Computed values

Within GFN1-xTB (tight binding), Si5Ge3 [P-43m] (-1.5% uniaxial strain along [110]) is found to have a calculated direct gap Eg,dir of 0.146 eV. Ga4Al3As7 [Cm] (biaxial ε∥ = +2.4%, (100) plane) was studied in LDA, where its calculated direct gap Eg,dir equals 0.590 eV.